{"formula": "hydrogen interstitial (H_i) in a-In-Ga-Sn-O with In:Ga:Sn = 4:1:1", "case": "155-atom model no. 6, EF = E_CBM, chemical potential from ½H2", "xc": "DFT-HSE06", "remark": "a learned potential made the glass; the activation energy is too high, to judge by measurements on In-Ga-Zn oxides", "sum of the lowest formation energy and the long-range migration barrier, charge +1 [eV]": -0.15}